Simulation summary

- gaseous Ta(NtBu)(OH)2, name: (tert-butylimido)dihydroxotantalum: G0W0@ωB97X-D3(BJ)//ωB97X-D3(BJ) (remark: not checked against measurements) binding energy of occupied level 7, counted from the highest, with levels of like energy grouped 12.1 eV, binding energy of occupied level 8, counted from the highest, with levels of like energy grouped 12.1 eV, binding energy of occupied level 9, counted from the highest, with levels of like energy grouped 12.4 eV, binding energy of occupied level 10, counted from the highest, with levels of like energy grouped 12.9 eV, binding energy of occupied level 11, counted from the highest, with levels of like energy grouped 13.1 eV, binding energy of occupied level 12, counted from the highest, with levels of like energy grouped 13.7 eV
- aqueous cleavage of the Si-O bond of Si(OH)3-OC(O)CH3 (a cluster model of deposited SiO2) by water, microsolvated by 3 additional waters, in pure water, associative channel: ωB97M-V/SMD//B3LYP-D4 (remark: this method missed its lab check; no saddle was found, so a constrained structure stands in for it) G_rel of transition state 2 (H transfer and Si–O bond rupture, 25 °C, zero at the isolated reactants) 46.6 kJ/mol
- a-InZnO (In:Zn = 5:1), O atom (bonded to 4 In; 3.20 Å from the defect) at an O vacancy holding two H (charge +2; as one H on metal and a hydroxyl; the missing O was bonded to 2 In and 1 Zn; nearest metals Zn at 1.9 Å, In at 2.3 Å, In at 2.5 Å, Zn at 2.7 Å and In at 3.4 Å): DFT-r2SCAN (remark: not checked against measurements; a learned potential made the glass; without the cell's charged background, about 0.2 eV higher per unit of positive charge; with the core hole its sign may differ) initial-state O 1s core-level binding energy shift relative to the O average in the defect-free film 0.01 eV, O 1s binding energy shift in the initial-state approximation, relative to the same atom without the defect -0.07 eV
- the gas-phase protolysis TaHCl4 + H2 → TaH2Cl3 + HCl: ωB97M-V//ωB97X-D3(BJ) κ_Eckart (highest TS, 100 °C) 1.1, κ_Eckart (highest TS, 200 °C) 1, κ_Eckart (highest TS, 300 °C) 1, κ_Eckart (highest TS, 400 °C) 1
- TaCl5 on hydroxylated wurtzite ZnO(0001) (5.6 bridging OH/nm²), undissociated, 0.92 molecules/nm²: r²SCAN+rVV10 (remark: not checked against measurements; the slab has an unscreened polarization field; at best metastable, as a reacted form is lower in r2SCAN+rVV10; a bond of the surface opens) adsorption energy (negative if bound) -4.15 eV
- amorphous InGaZnO_x (In/Ga/Zn molar ratio 3/2/1), O atom (bonded to 1 Ga and 2 Zn; 3.19 Å from the defect) at interstitial H (charge -1; as a hydroxyl; nearest metals In at 2.4 Å, Zn at 2.4 Å, In at 2.5 Å, Ga at 2.6 Å and In at 3.1 Å): LAK on r²SCAN geometries (remark: such values missed their lab check; a learned potential made the glass; metals trap two of the electrons, and in HSE06 such forms are almost never as stable as charge +1; the sign means little, as η is near 1) ¹⁷O C_Q 3.89 MHz
- near-interface interstitial H atom in the Al2SiO5-on-GaN(0001) stack, 5.0 Å into amorphous Al2SiO5 from interface 1 (Ga face, (0001), of GaN against Al2SiO5), bonded to 1 O at charge +1 and to 1 Si at charge -1, E_F at the GaN VBM, vs. H2 molecules: DFT-r2SCAN (remark: one site in one model; not checked against measurements) E^f (q = +1) -2.52 eV, E^f (q = -1) 2.64 eV
- MFM capacitor at V = 0 (film: Pca21 Hf0.5Zr0.5O2 (111), both electrodes: Ru (0001)), 6 cation planes thick, ordered alloy, hcp Ru strained to fit the film, abrupt single-domain model, polarization counted from cubic fluorite, polarized from bottom to top, with one added O atom just under cation plane 6 from the bottom (by its place in the cubic fluorite), one per 45 Å², neutral cell: PBEsol with a finer k-mesh on r²SCAN+rVV10 geometries (remark: not checked against measurements; the added atom left the layer that it was put in) incorporation energy of the added O relative to O2 at 0 K, uncorrected -3.04 eV
- 2H-AlN, germanium atom occupying an aluminum lattice site next to an yttrium atom occupying an aluminum lattice site, charge 0, spin 1/2, about C1 symmetry, nucleus: Al with 4 N at 1.87 to 1.90 Å, 3.17 Å from the atom with the most spin: DFT-HSE06 (remark: this charge is never the stable one; the isotropic part lacks core polarization) smallest-magnitude principal component of A(²⁷Al) 18.7 MHz, intermediate-magnitude principal component of A(²⁷Al) 19.1 MHz, principal ²⁷Al hyperfine coupling of largest magnitude 23.8 MHz
- reaction of Ta(CH3)3Cl2 with PH3 to form Ta(CH3)3(PH2)Cl and HCl in the gas phase: PW6B95-D3(BJ)//ωB97X-D3(BJ) (remark: the same calculation in ωB97M-V missed its lab check on transition metals' reaction enthalpies) ΔH_rxn at 298 K 145.0 kJ/mol
- bare, unpassivated (1-102) surface of the α polymorph of Al2O3, O atom (bonded to H and C, and to Al of the surface; donating an H bond to O) of intact adsorbed MeOH, at a coverage of 0.82/nm²: PBEsol ΔSCF on r²SCAN+rVV10 geometries (remark: not checked against measurements) ΔBE(O 1s) vs. O bonded to H and C in MeOH(g) -0.47 eV
- amorphous In-Zn oxide (In:Zn = 1:2), O atom (bonded to 1 In and 3 Zn; 2.39 Å from the defect) at an O vacancy holding one H (charge -1; as H on metal; the missing O was bonded to 2 In and 2 Zn; nearest metals In at 1.9 Å, Zn at 2.1 Å, Zn at 2.1 Å, In at 2.2 Å and Zn at 3.5 Å): LAK on r²SCAN geometries (remark: such values missed their lab check; a learned potential made the glass; it may ionize in a larger cell; metals trap two of the electrons, and in HSE06 such forms are almost never as stable as charge +1) ¹⁷O C_Q -2.16 MHz